Simulation summary

DFT (r2SCAN) predicts that Y2VRu3 [P63/mmc] has a colour CIELAB (L*) of 82, a colour CIELAB (a*) of 2, a colour CIELAB (b*) of 0.00 and a colour CIELAB (C*) of 2.

DFT (r2SCAN) predicts that YSc₂Ir [Cmcm] has a mean Bader basin volume (Y) of 20.8 Å³, a mean Bader basin volume (Sc) of 17.2 Å³ and a mean Bader basin volume (Ir) of 37.8 Å³.